compound & case & theory & remark & result \\
\hline
bare α-Al2O3(0001) & surface Al atom (bonded to 5 O; 1.5 Å below the adsorbate-free surface's top heavy atom) beside intact adsorbed hexafluoroacetylacetone (enol), coverage 0.73 per nm² & r2SCAN ΔSCF on r2SCAN+rVV10 geometries & its lab check passed, but had no case like this; at best metastable, as a reacted form is lower; a bond of the surface opens & Al 2p3/2 binding energy shift relative to the substrate peak 0.28 eV; initial-state contribution to the Al 2p3/2 core-level shift relative to the substrate peak 0.15 eV; Al 2p3/2 final-state shift vs. the substrate line 0.13 eV \\
parallel bilayer of PtSe2 on ZrS2 with its upper layer shifted 5/12 of the cell's long diagonal from AbC CaB stacking & sites lettered from the bottom, anions in capitals, strained to a common lattice, AbC AbC is at 1/3 & r2SCAN+rVV10 & not checked against measurements & stacking energy relative to AbC AbC 12.57 meV per unit cell; interlayer distance between facing atomic planes 3.084 Å; potential step ΔV (upper minus lower vacuum) 34.4 mV \\